{"formula": "dissociative attachment process e + HfCl2Br2 → Cl + HfClBr2⁻ in the gas phase", "xc": "CCSD(T)//ωB97X-D3(BJ)", "remark": "not checked against measurements", "thermochemical threshold energy at 0 K [eV]": 3.71}
{"formula": "low quartz (silicon(IV) oxide)", "case": "diffusion of interstitial hydrogen, path: the lowest for long-range travel along one line, charge -1", "xc": "r²SCAN", "remark": "not checked against measurements", "migration barrier [eV]": 0.30}
{"formula": "Hacac adsorbed on Co(0001)", "case": "Hacac: acetylacetone (enol)", "xc": "detailed balance with unit sticking on r2SCAN+rVV10//rev-vdW-DF2", "remark": "the same calculation in rev-vdW-DF2 missed its lab check on binding energies", "log10 of the desorption rate constant in s⁻¹ (200 °C)": 5.2, "log10 of the desorption rate constant in s⁻¹ (300 °C)": 7.6, "log10 of the desorption rate constant in s⁻¹ (400 °C)": 9.3}
{"formula": "the gas-phase dissociative ionization e⁻ + Nb(SH) → Nb⁺ + SH + 2 e⁻", "xc": "PBE0-D3(BJ)//ωB97X-D3(BJ)", "remark": "not checked against measurements; an atom's spin-orbit lowering may be too small", "thermochemical threshold energy at 0 K [eV]": 10.42}